Calculated properties

Crystal  Space group  System  Method  Remark  Result
elementary step Al(CH3)2Cl* → Al(CH3)Cl* + CH3* over the Al/Co termination of CoAl(110) after deposition of 14.3 Al atoms per nm²  -  slab cell with a surface area of 0.91 nm²  harmonic transition-state theory on optB88-vdW//rev-vdW-DF2  the same calculation in rev-vdW-DF2 missed its lab check on clean surfaces' barriers; may be too fast, as any rise to the separated fragments isn't counted  log10 of the reaction probability per collision from the gas (300 °C) 0.0
amorphous SiO2 with 1.4 free OH per nm²  -  etch step (*O)SiF3 + HF(g) + H2O(g) → *OH + H2O(g) + SiF4(g) (HF breaking the last Si-O back bond, with H2O as the proton's relay; once the site has reacted with 2 HF), at the Si that starts bonded to F at 1.56, F at 1.57, F at 1.58 and O at 1.59 Å, whose 1.59 Å bond breaks, 1.45 nm² cell  r2SCAN+rVV10  this method missed its lab check on barriers; one patch of a glass that a learned potential made; one site of one small amorphous model; the surface is metastable, as it has a lower form  activation barrier (from the adsorbed state) 0.40 eV; transition-state energy (relative to the separated reactants) -1.00 eV; reverse barrier (from the adsorbed products) 0.28 eV; overall barrier (largest rise from any state to a later one, desorption included) 1.40 eV
monoclinic HfO2  #14  S–F complex (S_{O}–F_{i}), charge 0, spin 1/2, on the O site with 3 Hf at a mean 2.08 Å, about C1 symmetry, nucleus: Hf with 7 O at 2.10 to 2.25 Å and 1 S at 2.55 Å, 2.55 Å from the atom with the most spin  r2SCAN on HSE06 geometries  this charge is never the stable one; the isotropic part lacks core polarization  isotropic ¹⁷⁷Hf hyperfine coupling a -11.2 MHz; axial ¹⁷⁷Hf hyperfine coupling b (A∥ = a + 2b) 0.57 MHz
palladium cluster containing 6 atoms, supported on silver(111)  -  lowest-energy structure found, unreacted with the surface  RPBE  the same calculation in r2SCAN+rVV10 missed its lab check; rests on an intact structure that is metastable against reacting with the surface; this method wrongly makes the bulk metal magnetic  energy per atom relative to the bulk metal 0.58 eV
cubic InAl3As4  #215  Ta-for-In substitution, chemically ordered alloy  DFT-HSE06  -  emission width at 300 K (electron capture at charge +1) 0.20 eV
hexagonal BN  -  C–C complex (C_{B}–C_{N}), at the measured lattice, charge +1, spin 1/2, about C2v symmetry, nucleus: B with 3 N at 1.43 to 1.51 Å, 2.85 Å from the atom with the most spin, mean of 2 alike  DFT-HSE06  in a test radical the isotropic part was over 25% off the all-electron value  principal ¹¹B hyperfine value (smallest in size) -2.39 MHz; principal ¹¹B hyperfine value (middle in size) -3.00 MHz; principal ¹¹B hyperfine value (largest in size) -3.76 MHz; core-polarization part of the isotropic ¹¹B hyperfine coupling -0.46 MHz
pristine Mo(110)  -  C atom (in C2H6FSi; bonded to 3 H and Si, and to Mo of the surface) of reacted SiMe3F (split into C2H6FSi (on Mo) and CH3 (on Mo)), surface coverage 0.89 nm⁻²  r2SCAN ΔSCF on r2SCAN+rVV10 geometries  not checked against measurements; other products may be lower  core-level C 1s binding-energy shift (relative to C bonded to 3 H and Si in gaseous SiMe3F, after adding the adsorbate-free surface's work function) -1.51 eV; initial-state part of the C 1s shift (relative to C bonded to 3 H and Si in gaseous SiMe3F, after adding the adsorbate-free surface's work function) 1.51 eV; final-state (screening) part of the C 1s shift (relative to C bonded to 3 H and Si in gaseous SiMe3F, after adding the adsorbate-free surface's work function) -3.02 eV
gas-phase reaction Ti(N(CH3)2)4 + SiH3NHSiH3 → Ti(N(SiH3)2)(N(CH3)2)3 + HN(CH3)2  -  second reactant: a molecular model of an imide bridge; surface modeled: silicon nitride  PBE0-D3(BJ)//ωB97X-D3(BJ)  not checked against measurements  reaction enthalpy at 298 K -29.3 kJ/mol
amorphous multicomponent oxide with In, Ga and Zn cations in a mole ratio of 3:1:1  -  In atom (bonded to 5 O; to 6 O without the defect; 2.61 Å from the defect) at an O vacancy (charge 0; the missing O was bonded to 4 In; nearest metals In at 1.9 Å, In at 2.3 Å, In at 2.6 Å, In at 2.6 Å and In at 2.8 Å)  DFT-r2SCAN  such values missed their lab check, which had only other elements; a learned potential made the glass; it may ionize in a larger cell  quadrupole coupling C_Q of ¹¹⁵In 181 MHz; field-gradient asymmetry η 0.75
Ga vacancy near the interface between Al2SiO5 and GaN(0001)  -  0.8-Å depth in GaN relative to interface 1, (0001) (Ga-polar) GaN face adjoining Al2SiO5, bonded to 3 N plus 1 O atoms  DFT-r2SCAN  one site in one model; the same calculation in HSE06 missed its lab check  effective correlation energy U (charge -2) 0.67 eV
a-InZnO (In:Zn = 5:1)  -  In atom (bonded to 5 O and 1 H; to 6 O without the defect; 2.40 Å from the defect) at interstitial H (charge -1; as H on metal; nearest metals In at 1.8 Å, In at 2.3 Å, In at 2.4 Å, In at 3.6 Å and In at 3.7 Å)  DFT-r2SCAN  not checked against measurements; a learned potential made the glass; usually not the lowest form at this charge; includes a lasting rearrangement of the glass; without the cell's charged background, about 0.2 eV higher per unit of positive charge; with the core hole its sign may differ  initial-state In 1s binding-energy shift (relative to its element's mean in the defect-free film) 0.29 eV; initial-state In 1s binding-energy shift (relative to the same atom without the defect) 0.53 eV
gaseous Hf(N(CH3)2)3(NH2NH)  -  -  ωB97X-D3(BJ)  -  dipole moment 2.67 D
IrF6 adsorbed on Al/Ir-terminated IrAl(110) precovered with 3.9 Al per nm²  -  1.02 nm² cell  rev-vdW-DF2  an adsorbed state may be short-lived; it may split as it lands  net Bader charge on the adsorbate -2.78 e; work function change on adsorption 1.77 eV; highest harmonic wavenumber of the adsorbate 619 cm-1
2H-AlN  -  Ir-for-Al substitution, charge -2, spin 1, about C3v symmetry, nucleus: Ir with 4 N at 2.03 to 2.25 Å, part of the defect and with the most spin  r2SCAN on HSE06 geometries  -  net spin on the atom (in its Voronoi cell) 1.270 electrons
cubic Mg3CdTe4  #215  Er-for-Mg substitution, chemically ordered alloy  DD-RSH-CAM  the carriers may be the host's own; spin-orbit coupling matters here, and is left out; this method missed its lab check; 4f levels left out  transition level above valence band (+1/-1) 2.92 eV; transition level below conduction band (+1/-1) 0.43 eV
fluorinated monoclinic HfO2(-111), with 18.3 F per nm²  -  reaction Hf* + 4 F* + Hdmae(g) → Hf vacancy + HfF3(dmae)(g) + HF(g) (dmae = 2-dimethylaminoethoxide) at a top Hf atom (originally bonded to 6 F; already out on the surface, 6.3 Å from its lattice site), in a rebuilt form of the surface, 1.31 nm² cell  HSE06-D3(BJ)//r2SCAN+rVV10  r2SCAN+rVV10 missed its lab check on which materials etch; the surface has many rebuilt forms, and lower ones may exist; the surface is metastable, as it has a lower form  overall reaction energy per atom removed 2.17 eV
monoclinic ZrO2  P21/c  La on Zr's site, net spin 1 μB at charge 0 and 0 μB at charge -1  HISS  the same atoms are lower as another defect; such values missed their lab check  relaxation energy (charge 0, from the geometry of charge -1) 1.32 eV; Huang Rhys factor (charge 0, from the geometry of charge -1) 33; effective phonon energy (charge 0, along the 0/-1 configuration coordinate) 35 meV; relaxation energy (charge -1, from the geometry of charge 0) 1.75 eV; Huang Rhys factor (charge -1, from the geometry of charge 0) 43; effective phonon energy (charge -1, along the 0/-1 configuration coordinate) 37 meV
reaction Ir(C2H4)2(acac)* → Ir(CH3C(O)CC(CH3)O)(C2H4)2* + H* on Ir(111) precovered with 5.6 NH per nm²  -  1.61 nm² cell, acac: acetylacetonate  r2SCAN+rVV10//rev-vdW-DF2  the same calculation in rev-vdW-DF2 missed its lab check on clean surfaces' barriers; the layer has a lower arrangement that the search missed; the layer rearranges into a higher form than its reference, and a lower one may exist; the search may have missed a lower arrangement of the layer  activation barrier from the adsorbed reactant 1.26 eV; energy of the transition state relative to the gas-phase reactant -0.78 eV; energy of the transition state less that on the clean surface, both relative to the gas 1.61 eV
reaction Rh(Me-amd)(CO)2* → Rh(CO)2* + Me-amd* on Rh(111) precovered with 10.2 O per nm²  -  1.57 nm² cell, Me-amd: N,N'-dimethylacetamidinate  optB88-vdW//rev-vdW-DF2  the same calculation in rev-vdW-DF2 missed its lab check on clean surfaces' barriers; DFT didn't follow the whole path  activation barrier from the adsorbed reactant 1.04 eV; energy of the transition state relative to the gas-phase reactant -0.91 eV
theta-Al2O3  C2/m  Hf on Al's site next to Mg on Al's site, charge -1, spin 1/2, on the Al site with 6 O at a mean 1.93 Å and the Al site with 6 O at a mean 1.93 Å, about C1 symmetry, nucleus: O with 2 Al at 1.75 to 1.82 Å and 1 Hf at 2.05 Å, 2.05 Å from the atom with the most spin  r2SCAN on HSE06 geometries  in a test radical the isotropic part was over 25% off the all-electron value  isotropic ¹⁷O hyperfine coupling a -39.0 MHz; axial ¹⁷O hyperfine coupling b (A∥ = a + 2b) -8.58 MHz
Ru(0001)-p(2×2)-O (θ = 1/4, hcp sites)  -  C atom (bonded to 3 H and Al) of intact adsorbed AlMeCl2, surface coverage 0.99 nm⁻²  r2SCAN ΔSCF on r2SCAN+rVV10 geometries  not checked against measurements  initial-state part of the C 1s shift (relative to C bonded to 3 H and Al in gaseous AlMeCl2, after adding the adsorbate-free surface's work function) -0.08 eV
cubic Ta  #229  interstitial C at the ⟨100⟩ edge dislocation, b = ⟨100⟩, line direction ⟨011⟩, slip plane (011), defect spacing of 9.3 Å along the line  r2SCAN on PBEsol geometries  this method missed its lab check  binding energy to the dislocation (positive if they attract) 0.94 eV
an extra C atom in amorphous Ta4N  -  mean over cells, at the most stable site  DFT-r2SCAN  a most stable site has a host atom moved to another place, and a lower one may have been missed; a learned potential made the glass  distance from C to the nearest host atom 2.14 Å; coordination number of C 6
Sc in place of one Ta atom 3.7 Å below the N-terminated ε-TaN(10-11) surface  -  -  rev-vdW-DF2  -  height of Sc above the clean surface's top atoms -3.69 Å; displacement of Sc from the lattice site 0.00 Å; distance from Sc to the nearest N 2.18 Å; distance from Sc to the nearest Ta 2.92 Å; Bader charge of Sc 1.63 e; largest displacement of a host atom 0.08 Å
Cl transfer to the surface (SiHCl3* → SiHCl2* + Cl*) on the Si-terminated (112) slab of tetragonal WSi2 with a preadsorbed Br layer of 6.4 atoms nm⁻²  -  slab cell with a surface area of 1.24 nm²  rev-vdW-DF2  not checked against measurements; the surface itself rearranges; the layer rearranges into a higher form than its reference, and a lower one may exist; the layer has a lower arrangement that the search missed  reaction energy (each species adsorbed separately) 0.35 eV
gaseous GeCl3(OSiH3)  -  name: trichloro(siloxy)germane  G0W0@ωB97X-D3(BJ)//ωB97X-D3(BJ)  -  binding energy of occupied level 1 (counted from the highest, with levels of like energy grouped) 12.0 eV; binding energy of occupied level 2 (counted from the highest, with levels of like energy grouped) 12.3 eV; binding energy of occupied level 3 (counted from the highest, with levels of like energy grouped) 12.3 eV; binding energy of occupied level 4 (counted from the highest, with levels of like energy grouped) 12.9 eV; binding energy of occupied level 5 (counted from the highest, with levels of like energy grouped) 13.9 eV; binding energy of occupied level 6 (counted from the highest, with levels of like energy grouped) 15.2 eV
monolayer of NbOBr2 isostructural with NbOI2  -  biaxially strained by -1%, homogeneous polarization reversal with the lattice clamped  HSE06 on r2SCAN+rVV10 geometries  not checked against measurements; not at this method's own saddle  switching barrier 11.56 meV per 8-atom cell
amorphous In-Zn oxide (In:Zn = 1:3)  -  In atom (bonded to 5 O; 3.48 Å from the defect) at an O vacancy holding one H (charge -1; as H on metal; the missing O was bonded to 1 In and 3 Zn; nearest metals Zn at 1.5 Å, Zn at 1.9 Å, In at 2.2 Å, Zn at 2.7 Å and Zn at 2.9 Å)  HSE06 on r2SCAN geometries  such values missed their lab check, which had only other elements; a learned potential made the glass; it may ionize in a larger cell; metals trap two of the electrons, and in HSE06 such forms are almost never as stable as charge +1  quadrupole coupling C_Q of ¹¹⁵In 162 MHz
elementary step *SiH3CH3 → *SiH2CH3 + *H on the Ni/Si-terminated (010) facet of NiSi in the cell setting with b < a < c  -  -  RPBE//rev-vdW-DF2  the barrier may be too low, as DFT didn't follow the whole path  activation barrier from the adsorbed reactant 0.14 eV; energy of the transition state relative to the gas-phase reactant -0.04 eV
Nb  Im-3m  dissolved Be  optB86b-vdW on r2SCAN geometries  the same calculation in r2SCAN missed its lab check on differences between solutes  equilibrium activation energy of diffusion by vacancies, from its most stable site 3.30 eV
rutile SnO2  -  Cd-for-Sn substitution, charge 0, spin 1, about D2h symmetry, nucleus: Sn with 6 O at 2.04 to 2.07 Å, 2.04 Å from the atom with the most spin, mean of 2 alike  r2SCAN on HSE06 geometries  -  net spin on the atom (in its Voronoi cell) -0.004 electrons
the aqueous cleavage of the Hf-O bond of Hf(OH)3-OHf(OH)3 (a cluster model of HfO2) by water  -  4 further explicit waters, in pure water, hydrolysis  ωB97M-V/C-PCM//B3LYP-D4  this method missed its lab check; includes the metal's uptake of water; the metal may hold too few waters; forms with a further bridge, which can be much lower, were left out  Gibbs energy of the reactant complex relative to the separated reactants (25 °C) -164.4 kJ/mol; Gibbs energy of the transition state relative to the separated reactants (Hf-O breaks, 25 °C) -105.5 kJ/mol; Gibbs energy of the product complex relative to the separated reactants (25 °C) -137.0 kJ/mol